Calculated properties

At the HSE06-D3(BJ)//r2SCAN+rVV10 level, (cyclopentadienyl)tris(dimethylamido)hafnium adsorbed on a full inhibitor layer of trimethoxy(propyl)silane (bound by Si(nPr)(OMe)3 + H* → SiC5H13O2* + CH4O; 2.8 per nm²), less one molecule per cell, on a-SiO$_{2}$ with an OH site density of 4.1 sites/nm² (1.45 nm² cell) (remark: not checked against measurements; one patch of a glass that a learned potential made; the adsorbed precursor has a lower state, perhaps behind a barrier; the slab has a lower form) shows a non-dissociative adsorption energy (negative if bound) of -0.96 eV.

According to RPBE//r2SCAN+rVV10, the reaction Cl* → Cl(g) (desorption of a radical) at a surface Ga atom at the trench's edge on otherwise clean (001) surface of GaAs in the β2(2×4) structure (a neighbouring As bears nothing, 2.55 nm² cell) (remark: not checked against measurements; a carrier lies partly on the slab's underside) has a desorption energy of 2.45 eV.

At the DFT-HSE06 level, an indium self-interstitial in InP (charge +2, spin 1/2, about Td symmetry, nucleus: P with 4 In at 2.54 to 2.57 Å, 6.46 Å from the atom with the most spin, mean of 12 alike) (remark: the isotropic part lacks core polarization) shows an isotropic component of the phosphorus-31 hyperfine tensor of 16.0 MHz and a ³¹P anisotropic hyperfine coupling constant b (A∥ = a + 2b) of 3.68 MHz.

According to transition-state theory on ωB97M-V//r2SCAN+rVV10, bis(tert-butylimido)bis(dimethylamido)molybdenum adsorbed on hydroxylated monoclinic ZrO2(-111), with 4.5 bridging OH per nm² (1.33 nm² cell) (remark: not checked against measurements; includes a rearrangement of the surface) has an Arrhenius E$_{des}$ for intact molecular desorption at 250 °C of 2.34 eV, a log10 of the molecular desorption rate constant in s⁻¹ at 150 °C of -3.4, a log10 of the molecular desorption rate constant in s⁻¹ at 250 °C of 2.0, a log10 of the molecular desorption rate constant in s⁻¹ at 350 °C of 5.6 and a log10 of the molecular desorption rate constant in s⁻¹ at 450 °C of 8.2.

At the RPBE//rev-vdW-DF2 level, the reaction Al(C2H5)2(Cp)* → Al(C2H5)2* + (Cp)* on Al/Sc-terminated Al3Sc(111) (remark: this method puts whole depositions too far uphill) shows a surface reaction energy ΔE, each adsorbate in its own cell of -1.45 eV.

At the transition-state theory on rev-vdW-DF2//r2SCAN+rVV10 level, the reaction O-MoCl4* + H2O → O-MoCl3(OH)* + HCl (co-reactant's ligand exchange; following O-H* + MoCl5 → O-MoCl4* + HCl; the grafted Mo is bonded to one O of the surface) on hydroxylated α-Al$_{2}$O$_{3}$(0001) surface (15.3 bridging OH nm⁻²) (1.37 nm² cell) (remark: r2SCAN+rVV10 missed its lab check on barriers; the products lie above the transition state) shows a log10 of the number of barrier crossings per second per free site from the gas at 1 Torr, 100 °C of -0.2, a log10 of the number of barrier crossings per second per free site from the gas at 1 Torr, 200 °C of 0.2, a log10 of the number of barrier crossings per second per free site from the gas at 1 Torr, 300 °C of 0.5, a log10 of the number of barrier crossings per second per free site from the gas at 1 Torr, 400 °C of 0.8, a log10 k$_{ads}$→TS (k in s⁻¹) at 100 °C of 1.7 and a log10 k$_{ads}$→TS (k in s⁻¹) at 200 °C of 3.9.

At the r2SCAN with HSE06 band edges level, Ti on Li's site in ferroelectric LiNbO3 [R3c] (remark: a further charge may be stable; this method missed its lab check) shows a most positive stable charge of 3 e and a lowest stable charge state q of 0.00 e.

According to scalar-relativistic PBE0, an isolated pair of neutral Ne and Tl atoms (lowest electronic state found, relative to the separate atoms) (remark: not checked against measurements; lacks spin-orbit coupling, which matters here) has an interaction energy at a separation of 0.9 Å of 162.1 eV, an interaction energy at a separation of 1 Å of 105.2 eV, an interaction energy at a separation of 1.1 Å of 68.93 eV, an interaction energy at a separation of 1.2 Å of 44.50 eV, an interaction energy at a separation of 1.3 Å of 28.86 eV and an interaction energy at a separation of 1.4 Å of 18.86 eV.

According to r2SCAN+rVV10, Mo(C6H6)2 adsorbed on a full inhibitor layer of acetylacetone (enol) (bound by Hacac → C5H7O2* + ½ H2; 3.3 per nm²), less one molecule per cell, on bare Mo(110) surface (1.54 nm² cell) has a shortest H–Mo distance between the molecule and the surface (H in the molecule, Mo in the surface) of 2.91 Å, a Δz of the precursor's Mo from the undisturbed layer's top heavy atom, positive above it of 2.7 Å and a sum of the Bader net atomic charges over the adsorbed molecule of 0.15 e.

At the rev-vdW-DF2 level, the surface reaction cyclo[C(CH$_{2}$CH$_{3}$)CH$_{2}$CH$_{2}$CH$_{2}$CH$_{2}$](ads) → cyclo[C(CH$_{2}$CH$_{3}$)CH$_{2}$CH$_{2}$CH$_{2}$CH](ads) + H(ads) on Rh(211) shows a carbon-hydrogen distance in the activated complex (bond being broken) of 1.42 Å, a magnitude of the imaginary vibrational wavenumber at the saddle point, slab kept rigid of 439 cm⁻¹, a net charge on the adsorbate at the saddle point (Bader partitioning) of 0.01 e and a change in forward activation energy on including zero-point energy of -0.07 eV.

At the r2SCAN+rVV10 on r2SCAN geometries level, the recoil ejection of NH from the surface of F- and NH-containing amorphous Si$_{3}$N$_{4}$ after atomic rearrangement (kick along the outward normal to the group NH as a whole, which has 2 N-Si bonds to the surface and whose N lies 0.68 Å below the highest atom, 1.16 nm² cell at 0 K) (remark: not checked against measurements; a learned potential made the glass) shows a rigid separation energy of neutral NH from the surface (no atoms relaxed) of 6.95 eV.

At the r2SCAN+rVV10 level, the reaction SnH4(g) → SnH3* + H* (dissociative adsorption; SnH3 goes to the Ge atom and H to the Si atom) at the two atoms of one dimer (bare Si and bare Ge) on clean Si(001)-2×1 (2.36 nm² cell) shows an interatomic distance of the newly created Sn-Ge bond in the reaction product of 2.61 Å and an interatomic distance of the newly created H-Si bond in the reaction product of 1.49 Å.

According to r2SCAN+rVV10, wurtzite-structure ZnO with 8.33% of its cation sites occupied by Ca ((0001) film at +2% biaxial strain, one quasi-random Zn44Ca4O48 cell) has a mean Born effective charge of Zn, ⊥ c of 2.10 e, a mean BEC of Zn along c of 2.10 e, a mean Born effective charge of Ca, ⊥ c of 2.25 e, a mean BEC of Ca along c of 2.40 e, a mean Born effective charge of O, ⊥ c of -2.11 e and a mean BEC of O along c of -2.13 e.

According to r2SCAN+rVV10, an O atom (bonded to H and C; donating an H bond to N) of intact adsorbed HCOOH on bare TiN(100) (coverage 0.86 per nm²) (remark: at best metastable, as a reacted form is lower) has a d(O–H) of 1.11 Å, a d(O–C) of 1.29 Å, a donated H-bond length (H···N) of 1.45 Å and a vertical distance above the highest heavy atom of the adsorbate-free surface of 2.6 Å.

According to rev-vdW-DF2, the surface reaction cyclo[CH$_{2}$CH$_{2}$CH$_{2}$CH$_{2}$CH$_{2}$CH$_{2}$CH$_{2}$CH](ads) → cyclo[CH$_{2}$CH$_{2}$CH$_{2}$CH$_{2}$CH$_{2}$CH$_{2}$CHCH](ads) + H(ads) on Ir(111) (remark: not checked against measurements) has a surface reaction energy ΔE, each adsorbate in its own cell of -0.41 eV.

At the ωB97X-D3(BJ) level, gaseous HfS2 (name: hafnium disulfide) shows a q$_{Hirshfeld}$(Hf) of 0.82 e and a Hirshfeld (stockholder) charge of each S atom of -0.41 e.

According to scalar-relativistic r2SCAN, the isolated neutral Mg–In diatomic system (lowest electronic state found, relative to the separate atoms) (remark: not checked against measurements) has an interaction energy at a separation of 0.2 Å of 10554.0 eV, an interaction energy at a separation of 0.25 Å of 6489.4 eV, an interaction energy at a separation of 0.3 Å of 4290.1 eV, an interaction energy at a separation of 0.35 Å of 2994.0 eV, an interaction energy at a separation of 0.4 Å of 2133.6 eV and an interaction energy at a separation of 0.45 Å of 1535.1 eV.

At the r2SCAN+rVV10 level, polar orthorhombic (Pca21) ZrO2 with Sn on 3.12% of the cation sites (stress-free, one quasi-random Zr31SnO64 cell) shows a density of 6.079 g/cm3 and an effective polar phonon frequency ω$_{eff}$ of 305 cm⁻¹.

According to binary-encounter-Bethe (BEB) theory on Hartree-Fock orbitals with an ωB97M-V threshold, gaseous SnCl(NH2)3 (name: triamidochlorotin) (remark: not checked against measurements) has a 70 eV total electron ionisation (EI) cross-section of 14.1 Å², a 100 eV total electron ionisation (EI) cross-section of 13.7 Å², a 200 eV total electron ionisation (EI) cross-section of 10.8 Å², a 500 eV total electron ionisation (EI) cross-section of 6.32 Å² and a 1000 eV total electron ionisation (EI) cross-section of 3.82 Å².

At the PBE0-D3(BJ)//ωB97X-D3(BJ) level, gaseous GeBr3I (name: tribromoiodogermane) (remark: not checked against measurements) shows an IE_ad of 9.57 eV and an adiabatic electron affinity of 2.49 eV.

According to r2SCAN ΔSCF on r2SCAN+rVV10 geometries, an F atom (bonded to W, and to Mg of the surface; one of 4 alike) of intact adsorbed WF6 on bare MgO(100) (coverage 0.71 per nm²) (remark: its lab check passed, but had no case like this; a bond of the surface opens; less sure, as electrons probably drifted into a level that the hole pulls down) has a BE(F 1s) relative to E$_{vac}$ of the surface prior to adsorption (single-line experimental calibration) of 690.50 eV.

According to DFT-PBEsol, Co$_{20}$Al$_{80}$ as a non-crystalline solid (melt-quenched) (remark: a learned potential made the glass) has a DOS at E$_{F}$ of 0.37 states/(eV atom).

At the DFT-HSE06 level, a complex of a copper atom occupying a zinc lattice site and a zinc vacancy in ZnO (charge 0, spin 3/2, about C1 symmetry, nucleus: Zn with 4 O at 1.94 to 2.00 Å, 5.63 Å from the atom with the most spin) (remark: sensitive to the k-mesh) shows an eQV_zz/h (⁶⁷Zn) of 17.2 MHz, a η of 0.47, a N↑ − N↓ in the atom's Voronoi cell of 0.004 electrons, an atomic s spin population ρ$_{s}$ (PAW sphere) of -0.005 electrons, an atomic p spin population ρ$_{p}$ (PAW sphere) of -0.007 electrons and an atomic d spin population ρ$_{d}$ (PAW sphere) of 0.015 electrons.

According to PBEsol ΔSCF on HSE06 geometries, a Ga atom (bonded to 1 H at 1.60 Å and 3 N at 1.95 to 1.96 Å; 2.3 Å from the defect's centre; 0.7 Å into the GaN from the interface at the Ga face (0001) of GaN) at an N vacancy (charge -1; 1.5 Å into the amorphous Si3N4 from the interface at the Ga face (0001) of GaN) in a stack of slab of GaN with Si$_{3}$N$_{4}$-covered polar faces (remark: atoms' shifts narrowly missed their lab check; one small model of the interface; a bond of the stack has broken) has an E$_{B}$(Ga 2p, with defect) − E$_{B}$(Ga 2p, same atom without defect) of -0.90 eV, an initial-state contribution to the Ga 2p core-level shift relative to the same atom without the defect of -0.65 eV and a final-state contribution to the Ga 2p core-level shift relative to the same atom without the defect of -0.25 eV.

According to RPBE//rev-vdW-DF2, the step in which adsorbed CH$_{3}$N(CH$_{3}$)CH$_{2}$CN(CH$_{3}$)CH$_{3}$ and adsorbed O react to give adsorbed CH$_{3}$N(CH$_{2}$)CH$_{2}$CN(CH$_{3}$)CH$_{3}$ and adsorbed OH on Ni(111) (remark: not checked against measurements) has a surface reaction energy ΔE, each adsorbate in its own cell of 0.27 eV.

According to HSE06 on r2SCAN geometries, a Ga atom (bonded to 4 O; 3.52 Å from the defect) at an O vacancy holding two H (charge +2; as one H on metal and a hydroxyl; the missing O was bonded to 3 In and 1 Zn; nearest metals In at 1.8 Å, Zn at 2.0 Å, In at 2.4 Å, In at 2.6 Å and Ga at 3.5 Å) in glassy InGaZnO$_{4}$ (remark: such values missed their lab check; a learned potential made the glass; includes a lasting rearrangement of the glass) has a C_Q (e²qQ/h) of ⁷¹Ga of -11.1 MHz.

According to r2SCAN+rVV10//rev-vdW-DF2, cyclo-CCHCHCHCH/RhAl(110) (Al/Rh termination) (remark: the same calculation in rev-vdW-DF2 missed its lab check) has a ΔE$_{f}$ [CH$_{4}$(g)/H$_{2}$(g) reference] of 6.56 eV.

At the harmonic transition-state theory on RPBE//rev-vdW-DF2 level, the reaction Ru(C$_{2}$H$_{5}$)* + H* → Ru* + C$_{2}$H$_{6}$* on Ru(10-15) shows a log10(k$_{f}$/s⁻¹) at 200 °C, per site at unit coverages of 2.2, a log10(k$_{f}$/s⁻¹) at 300 °C, per site at unit coverages of 4.2, a log10(k$_{f}$/s⁻¹) at 400 °C, per site at unit coverages of 5.7 and a log10 k$_{b}$ (s⁻¹ per site, unit coverages) at 300 °C of 6.4.

According to r2SCAN+rVV10, bis(cyclopentadienyl)ruthenium adsorbed on chlorinated (-111) face of monoclinic-phase HfO$_{2}$ with 2.3 singly coordinated and 6.9 bridging Cl ligands per nm² (1.31 nm² cell) (remark: not checked against measurements; includes the strain of a crowded layer) has a non-dissociative adsorption energy (negative if bound) of -0.53 eV.

According to DFT-r2SCAN, dysprosium-doped Hf$_{0.5}$Zr$_{0.5}$O$_{2}$ in the polar Pca2_1 phase, Dy on 12.5% of cation sites with compensating V_O on 3.12% of O sites (stress-free, one quasi-random Hf14Zr14Dy4O62 cell, single domain, axis 1 the long one and 3 along the polarization as counted from fluorite) (remark: not checked against measurements) has a d31 of 1.3 pm/V, a d32 of -3.1 pm/V, a d15 of 3.0 pm/V and a d24 of 9.7 pm/V.

According to HSE06 on r2SCAN geometries (VASP), interstitial H at the double Shockley stacking fault (6,2) on (0001) in SiC [P63mc] (4H polytype, Zhdanov numbers counted towards the Si face, charge +1) (remark: not checked against measurements; a relaxation didn't converge; uncertain by about 0.01 eV from the potential step across the fault) has an energy of segregation from the guest's lower-energy side of the polar fault to its preferred site within or next to the fault (negative when bound) of 0.001 eV.

At the RPBE//rev-vdW-DF2 level, CH$_{3}$NCH$_{2}$* → CH$_{3}$NCH* + H* on the Al-terminated Al$_{3}$Ta(110) surface (remark: not checked against measurements) shows a surface reaction energy ΔE, each adsorbate in its own cell of 0.31 eV.